Calculated properties

DFT-r2SCAN gives an O atom (neighbours In at 2.13 Å (which has 6 O), In at 2.13 Å (4 O), In at 2.17 Å (5 O), In at 2.39 Å (6 O); 2.36 Å from the defect) at an O vacancy (charge 0; the missing O was bonded to 3 In; nearest metals In at 1.6 Å, In at 2.0 Å, In at 2.1 Å, Zn at 3.6 Å and Zn at 3.6 Å) in amorphous In-Zn-O with In:Zn = 2:1 (remark: such values missed their lab check; a learned potential made the glass) a ¹⁷O NMR quadrupolar coupling parameter C_Q of 3.28 MHz and an asymmetry parameter of the nuclear quadrupole interaction of 0.75.

HSE06 on r²SCAN geometries gives an O atom (neighbours Ga at 1.87 Å (which has 4 O), Ga at 1.93 Å (3 O), Zn at 2.10 Å (4 O); 2.94 Å from the defect) at an O vacancy (charge 0; the missing O was bonded to 2 Ga and 1 Zn; nearest metals Ga at 1.2 Å, Ga at 1.6 Å, Zn at 2.1 Å, Zn at 2.8 Å and Ga at 3.2 Å) in amorphous Ga-Zn-O with Ga:Zn = 1:1 (remark: such values missed their lab check; a learned potential made the glass) a ¹⁷O NMR quadrupolar coupling parameter C_Q of 4.11 MHz and an asymmetry parameter of the nuclear quadrupole interaction of 0.70.

DFT-r2SCAN gives an O atom (bonded to 1 Ga and 2 Zn; 2.55 Å from the defect) at interstitial H (charge -1; as H on metal; nearest metals Zn at 1.7 Å, Zn at 1.8 Å, Zn at 1.9 Å, Zn at 2.6 Å and Zn at 3.3 Å) in amorphous Ga-Zn oxide (Ga:Zn = 1:2) (remark: such values missed their lab check; a learned potential made the glass; usually not the lowest form at this charge) a ¹⁷O NMR quadrupolar coupling parameter C_Q of 4.65 MHz and an asymmetry parameter of the nuclear quadrupole interaction of 0.33.

LAK on r²SCAN geometries gives an O atom (bonded to 3 In; 3.62 Å from the defect) at an O vacancy (charge 0; the missing O was bonded to 4 In; nearest metals In at 1.9 Å, In at 2.3 Å, In at 2.5 Å, In at 2.7 Å and Zn at 3.1 Å) in amorphous In-Zn-O with In:Zn = 5:1 (remark: such values missed their lab check; a learned potential made the glass; it may ionize in a larger cell) a ¹⁷O NMR quadrupolar coupling parameter C_Q of 4.57 MHz.

HSE06 on r²SCAN geometries gives an O atom (bonded to 3 In; to 4 In without the defect; 3.19 Å from the defect) at interstitial H (charge -1; as H on metal; nearest metals In at 1.8 Å, In at 1.9 Å, Zn at 3.0 Å, In at 3.2 Å and Ga at 3.2 Å) in non-crystalline In–Ga–Zn oxide with [In]:[Ga]:[Zn] = 3:2:1 (remark: such values missed their lab check; a learned potential made the glass; usually not the lowest form at this charge; includes a lasting rearrangement of the glass) a ¹⁷O NMR quadrupolar coupling parameter C_Q of 4.20 MHz.

HSE06 on r²SCAN geometries predicts that an O atom (bonded to 1 In and 2 Ga; 3.71 Å from the defect) at an O vacancy holding one H (charge -1; as H on metal; the missing O was bonded to 1 In and 3 Ga; nearest metals Ga at 1.7 Å, Ga at 1.9 Å, Ga at 2.2 Å, In at 2.5 Å and Ga at 3.4 Å) in amorphous In-Ga oxide (In:Ga = 1:2) (remark: such values missed their lab check; a learned potential made the glass; it may ionize in a larger cell; metals trap two of the electrons, and in HSE06 such forms are almost never as stable as charge +1) has a ¹⁷O NMR quadrupolar coupling parameter C_Q of 5.61 MHz.

HSE06 on r²SCAN geometries gives an O atom (bonded to 4 Zn at 1.92 to 2.01 Å) in amorphous Ga-Zn-O with Ga:Zn = 1:5 (defect-free, quenched sample 3) (remark: such values missed their lab check; a learned potential made the glass) a ¹⁷O NMR quadrupolar coupling parameter C_Q of 2.41 MHz.

HSE06 on r²SCAN geometries predicts that an O atom (bonded to 2 Ga and 1 Zn at 1.83 to 2.05 Å) in non-crystalline In–Ga–Zn oxide with [In]:[Ga]:[Zn] = 2:3:1 (defect-free, quenched sample 8) (remark: such values missed their lab check; a learned potential made the glass) has a ¹⁷O NMR quadrupolar coupling parameter C_Q of 4.37 MHz.

LAK on r²SCAN geometries predicts that an O atom (neighbours Ga at 2.02 Å (which has 5 O), Ga at 2.02 Å (5 O), In at 2.11 Å (5 O), In at 2.36 Å (6 O); 3.03 Å from the defect) at an O vacancy (charge 0; the missing O was bonded to 2 In and 2 Ga; nearest metals In at 1.8 Å, Ga at 1.8 Å, In at 2.1 Å, Ga at 2.3 Å and Ga at 3.7 Å) in amorphous In-Ga-O with In:Ga = 2:1 (remark: such values missed their lab check; a learned potential made the glass) has a ¹⁷O NMR quadrupolar coupling parameter C_Q of -2.11 MHz and an asymmetry parameter of the nuclear quadrupole interaction of 0.56.

DFT-r2SCAN gives an O atom (bonded to 1 In and 3 Zn at 2.01 to 2.21 Å) in amorphous In-Zn-O with In:Zn = 1:2 (defect-free, quenched sample 7) (remark: such values missed their lab check; a learned potential made the glass) a ¹⁷O NMR quadrupolar coupling parameter C_Q of 3.24 MHz and an asymmetry parameter of the nuclear quadrupole interaction of 0.55.

HSE06 on r²SCAN geometries gives an O atom (bonded to 2 In and 1 Ga at 1.84 to 2.17 Å) in amorphous In-Ga-Zn oxide (In:Ga:Zn = 2:1:3) (defect-free, quenched sample 6) (remark: such values missed their lab check; a learned potential made the glass) a ¹⁷O NMR quadrupolar coupling parameter C_Q of 4.71 MHz.

HSE06 on r²SCAN geometries gives an O atom (bonded to 1 In, 1 Ga and 2 Zn; 3.19 Å from the defect) at an O vacancy (charge +2; the missing O was bonded to 3 In and 1 Zn; nearest metals Zn at 2.4 Å, In at 2.4 Å, In at 2.5 Å, In at 2.7 Å and In at 2.9 Å) in amorphous In-Ga-Zn oxide (In:Ga:Zn = 1:3:6) (remark: such values missed their lab check; a learned potential made the glass; includes a lasting rearrangement of the glass) a ¹⁷O NMR quadrupolar coupling parameter C_Q of -1.39 MHz.